First-principles data

With r2SCAN+rVV10, we obtain for Pca2₁ ZrO<sub>2</sub> with Si on 3.12% and Ti on 3.12% of the cation sites (stress-free, one quasi-random Zr30SiTiO64 cell) (remark: the polar phase is strongly distorted) an average Bader charge of Si of 3.30 e, an average Bader charge of Zr of 2.69 e, an average Bader charge of Ti of 2.36 e and an average Bader charge of O of -1.35 e.